{"compound": "Q³ α-cristobalite SiO2(101) surface (4.9 SiOH nm⁻²)", "system": "band of the rock of CH2 bonded to C and Si (mixed with the antisymmetric Si-O stretch of O bonded to C and Si; one mode per cell) at the reacting site after the step O-H* + Si(nPr)(OMe)3 → O-Si(nPr)(OMe)2* + MeOH, 1.6 nm² cell", "method": "r²SCAN+rVV10", "remark": "the product may have lower forms; less sure, as it couples to atoms that were held", "share of the assigned vibration in the band [%]": 45}